crystal  symmetry  functional  shear modulus [GPa]  Young's modulus [GPa]
YTcRu  Amm2, No. 38  r2SCAN meta-GGA  43  118
La2MgC4  P4/mbm, No. 127  r2SCAN meta-GGA  57  144
Zr2CI2  P3m1, No. 156  r2SCAN+D4  28  69
La3NdNi2Ti2O12  P-1, No. 2  r2SCAN+U  80  207